{"compound": "bromellite (beryllium oxide)", "system": "Rh substituting for Be", "method": "HSE06", "remark": "less sure for a partly filled d or f shell; the host's gap may be too narrow", "(2-/-) charge transition level above the VBM [eV]": 7.01, "(2-/-) charge transition level below the CBM [eV]": 2.55, "(3-/2-) charge transition level above the VBM [eV]": 7.76, "(3-/2-) charge transition level below the CBM [eV]": 1.80}
{"compound": "unsupported (001) nanosheet comprising 6 cationic layers of orthorhombic Pca21-HfO2", "system": "polar axis c, with 1 H2O taken up on each face per 26 Å² cell, faces named by its polarization as cut", "method": "r2SCAN+rVV10", "remark": "this method missed its lab check; the film left that phase as it relaxed, and what it became depends on the search; rough, as the bare film leaves this phase", "mean H2O uptake energy per molecule, relative to the adsorbate-free film (negative if downhill) [eV]": -1.965}
{"compound": "alpha-Al2O3", "space_group": "R-3c", "system": "Pd on Al's site, charge -2, spin 1/2, about C1 symmetry, nucleus: O with 3 Al at 1.77 to 1.86 Å and 1 Pd at 2.10 Å, 2.1 Å from the atom with the most spin", "method": "DD-PBE0 on HSE06 geometries", "isotropic ¹⁷O hyperfine constant A_iso [MHz]": -17.5, "¹⁷O dipolar hyperfine coupling T (A∥ = a_iso + 2T) [MHz]": -5.54, "spin-up minus spin-down electron count in the atom's Voronoi cell [electrons]": 0.028}
{"compound": "Cr adatom at a close-packed Ir(100) step", "method": "transition-state theory on PBEsol with r2SCAN+rVV10's prefactor", "remark": "the same calculation in r2SCAN+rVV10 missed its lab check on barriers; the prefactor is assumed, and may be tenfold off", "frequency per pathway of exchange descent at the step edge at 25 °C [s⁻¹]": 2e-09, "frequency per pathway of exchange descent at the step edge at 100 °C [s⁻¹]": 3.8e-05, "frequency per pathway of exchange descent at the step edge at 250 °C [s⁻¹]": 3.0, "frequency per pathway of exchange descent at the step edge at 400 °C [s⁻¹]": 1500}
{"compound": "Pd2Si (palladium silicide)", "space_group": "P-62m, hexagonal", "system": "Ti impurity, rich limits set by the pure elements or spontaneous vacancies, ignoring other compounds", "method": "r2SCAN", "remark": "not checked against measurements", "equilibrium interstitial diffusion activation energy Q in the Pd-rich limit, measured from its lowest-energy site [eV]": 4.04, "equilibrium interstitial diffusion activation energy Q in the Si-rich limit, measured from its lowest-energy site [eV]": 3.47}
{"compound": "Cu (copper)", "space_group": "Fm-3m, cubic", "system": "substitutional Al-W pair (both on Cu sites), 108-site supercell, 3.55 Å apart, on lattice sites 3.57 Å apart, sharing 4 host neighbours", "method": "RPBE on rescaled r2SCAN geometries", "remark": "the same calculation in r2SCAN missed its lab check on indium's pairs in Cu and Ag; may not be converged with the k-mesh", "binding energy (positive for attraction) [eV]": 0.054}
{"compound": "product complex of the gas-phase protolysis InCp + CH3SH → In(CH3S) + CpH", "system": "singlet", "method": "ωB97X-D3(BJ)", "separation of the hydrogen and carbon atoms between which the reaction forms a bond [Å]": 1.11, "Mayer bond order of the new H–C bond made by the reaction": 0.91}
{"compound": "hydroxylated α-cristobalite SiO2(101) (single silanols, 4.9 OH/nm²)", "system": "reaction Ge-O-H* + AlMe3 → Ge-O-AlMe2* + CH4 (next cycle's ligand exchange; following O-H* + GeCl4 → O-GeCl3* + HCl and then O-GeCl3* + H2O → O-GeCl2(OH)* + HCl and then O-GeCl2(OH)* + H2O → O-GeCl(OH)2* + HCl and then O-GeCl(OH)2* + H2O → O-Ge(OH)3* + HCl; the grafted Ge is bonded to one O of the surface), 1.63 nm² cell", "method": "r2SCAN+rVV10", "remark": "not checked against measurements", "reactant E_ad (negative for exothermic adsorption) [eV]": -1.24, "reaction energy after byproduct desorption, relative to the separated reactants [eV]": -2.00, "final-state energy with the by-product desorbed, referenced to the isolated reactants (best site found) [eV]": -2.67, "energy of reaction with all products still adsorbed, relative to the isolated reactants [eV]": -2.33, "energy cost of releasing the product molecule from the surface into the gas phase [eV]": 0.32}